DFT results

r2SCAN predicts that Au4 In1 Sn5 (space group Immm, #71) has an Au 5d PDOS per atom integrated over occupied states of 9.6, an E_F-referenced center of mass of the occupied Au 5d partial DOS of -5.16 eV, an In 5s PDOS per atom integrated over occupied states of 1.6, an E_F-referenced center of mass of the occupied In 5s partial DOS of -4.92 eV, an In 5p PDOS per atom integrated over occupied states of 1.6 and an E_F-referenced center of mass of the occupied In 5p partial DOS of -3.62 eV.
r2SCAN predicts that Ca1 Pt5 (space group P6/mmm, #191) has a C11 of 268 GPa, a C12 of 125 GPa, a C13 of 129 GPa, a C33 of 390 GPa and a C44 of 72.8 GPa.
r2SCAN gives Al1 N1 Sc2 Zr1 (space group P4/mmm, #123) a Re(ε) at 633 nm of 17 and an ε_2 at 633 nm of 25.
r2SCAN gives Co1 S8 Zr4 (space group C2/m, #12) a first-neighbor distance r(Co–S) of 2.47 Å and a first-neighbor distance r(Zr–S) of 2.54 Å.
r2SCAN+U predicts that Ca3Cu2V3O12 (space group Fddd) has a heat of formation of -2.5 eV atom⁻¹.
r2SCAN predicts that YRhAg2 (space group I4/mmm) has a dip position in the reflection spectrum of 520 nm and a reflectance at the dip of 44 %.
r2SCAN gives Al3 Ir1 (space group P6_3/mmc, #194) a volume-normalised absorption cross-section of a small spherical particle in water over 400–700 nm of 8.1 μm²/μm³ and a volume-normalised absorption cross-section of a small spherical particle in water over 700–1350 nm of 5.2 μm²/μm³.
r2SCAN predicts that Ti2MnIr2CuAl2 (space group P-4m2) has a rigidity modulus of 109 GPa, a Young's modulus of elasticity of 280 GPa, a Poisson ratio of 0.28, a mass per unit volume of 9.98 g/cm^3, a bulk modulus B of 211 GPa and an A_U of 0.25.
r2SCAN+rVV10 shifted to the HSE06 gap gives TaNbS4 (space group Pm) a calculated energy difference ΔE (absorption onset minus band gap) of 0.04 eV, a direct absorption onset at α = 10 μm⁻¹ of 0.67 eV, a linear absorption coefficient (direct transitions, 589 nm) of 13 per μm and an ideal PCE at 0.5 μm absorber thickness (direct transitions only) of 19.2 %.
r2SCAN+rVV10 gives Bi2 Ca1 Rh1 (space group P4/nmm, #129) a Ca 3d projected DOS at the Fermi level (states/eV per Ca atom) of 0.30, a Rh 4d projected DOS at the Fermi level (states/eV per Rh atom) of 0.66, a Bi 6s projected DOS at the Fermi level (states/eV per Bi atom) of 0.025 and a Bi 6p projected DOS at the Fermi level (states/eV per Bi atom) of 0.46.
r2SCAN predicts that Ga1 La1 Sn1 Y1 (space group Amm2, #38) has a lanthanum electric field gradient (V_zz) of -3.62 ×10²¹ V/m², a La quadrupolar asymmetry parameter η_Q of 0.73, an absolute value of eQV_zz/h at the lanthanum nucleus of 18.0 MHz, a highest pure quadrupole resonance frequency of lanthanum of 3.65 MHz, an yttrium electric field gradient (V_zz) of 0.73 ×10²¹ V/m² and an Y quadrupolar asymmetry parameter η_Q of 0.96.
r2SCAN predicts that Ba1 O4 P1 Rb1 (space group Pnma, #62) has an absolute value of eQV_zz/h at the barium nucleus of 42.3 MHz, a highest pure quadrupole resonance frequency of barium of 22.1 MHz, a phosphorus electric field gradient (V_zz) of 0.24 ×10²¹ V/m² and a P quadrupolar asymmetry parameter η_Q of 0.49.
r2SCAN+rVV10 predicts that Cd1 Cl5 Rb1 Sr1 (space group C2/c, #15) has an energy separation ΔE to the next valence band of 0.00 eV.
r2SCAN gives Au2 Cu5 Pd2 (space group C2/m, #12) an atomic volume of 14 A^3/atom.
r2SCAN shifted to the HSE06 gap predicts that Ag2HgSiS4 (space group I-42m) has a long-wavelength refractive index of 2.52, a high-frequency dielectric constant ε_∞ of 6.36, a real part of the complex refractive index at 589 nm of 2.78, a zero-frequency electronic birefringence Δn(0) of 0.050, a birefringence (λ = 589 nm) of 0.036 and a direct absorption onset at α = 1 μm⁻¹ of 1.74 eV.
r2SCAN gives Cr1 Ga2 Ir4 Mg1 (space group P4/mmm, #123) an atomic volume of 14 A^3/atom.